Formula & Symmetry & Method & Remark & D(E) averaged from about 0.2 eV below to about 0.2 eV above EF [states/eV per atom] & Mean magnitude of the group velocity on the Fermi surface [10⁵ m/s] & Spin polarisation near the Fermi level [%] & Largest local spin magnetic moment μ_spin [μB] \\
\hline
CoPt2Cu & R-3m & DFT-PBEsol & doubtful & 0.861 & 4.247 & -56.14 & 1.857 \\